{"formula": "AlNbO4", "sg": "P-4m2, tetragonal", "xc": "SevenNet-0 (machine-learned potential)", "atomic volume [Å^3/atom]": 10.1}
{"formula": "IrCo2PdSi8", "sg": "P4/mmm, tetragonal", "xc": "DFT (LDA)", "calculated band-gap energy [eV]": 0.00}
{"formula": "SnSi7Ge8", "sg": "Pm, monoclinic", "case": "(100) in-plane biaxial strain of +2%", "xc": "PET-OMat-S (machine-learned potential)", "atomic volume [Å^3/atom]": 23.5}
{"formula": "full-Heusler MnRh2Ti", "xc": "r2SCAN+rVV10", "net spin moment [μ_B/atom]": 1.23}
{"formula": "Fe3CoTe4", "sg": "P-4m2, tetragonal", "xc": "rev-vdW-DF2", "net spin moment [μ_B/atom]": 0.59}
{"formula": "HfWO5", "sg": "Pmn21", "case": "-1.5% uniaxial strain along [100]", "xc": "DFT-PBEsol", "atomic volume [Å^3/atom]": 14.0}
{"formula": "Tl2CsScF6", "sg": "I4/m, tetragonal", "case": "P = 4 GPa", "xc": "DFT-PBEsol", "calculated band-gap energy [eV]": 3.80}
{"formula": "Sr2SbNbO6", "sg": "P4/mmm, tetragonal", "xc": "DFT-PBE", "bulk modulus [GPa]": 117}
{"formula": "ScAlN2", "sg": "P4/mmm, tetragonal", "xc": "DFT-PBEsol", "remark": "without LO-TO splitting", "highest-frequency Γ mode without LO–TO splitting [cm^-1]": 630}
{"formula": "GaAl2As3", "sg": "Cmcm, orthorhombic", "case": "P = 6 GPa", "xc": "DFT (LDA)", "DOS near EF (about ±0.4 eV) [states/eV per atom]": 0.397}
{"formula": "K2PdF4", "sg": "I4/mmm, tetragonal", "case": "(001) in-plane biaxial strain of -3%", "xc": "DFT-PBEsol", "calculated band-gap energy [eV]": 0.00}
{"formula": "InGaAsP", "sg": "Pmm2, orthorhombic", "xc": "DFT-HSE06", "calculated smallest direct gap [eV]": 0.885}
{"formula": "LiSbCr4O8", "sg": "Imm2", "xc": "DFT-HSE06", "net spin moment [μ_B/atom]": 0.00}
{"formula": "In3AlP2Sb2", "sg": "R3m, rhombohedral", "case": "under uniaxial strain of -0.5% in the [11-20] direction", "xc": "DFT-PBEsol", "mean lateral strain ε_lat [%]": 0.179}
{"formula": "MgInAlO4", "sg": "Imma, orthorhombic", "xc": "SevenNet-0+D3(BJ) (machine-learned potential)", "remark": "without LO-TO splitting", "highest-frequency Γ mode without LO–TO splitting [cm^-1]": 642}
{"formula": "Sr2HfSnO6", "sg": "P4/m, tetragonal", "xc": "HSE06@PBE", "calculated band-gap energy [eV]": 5.36}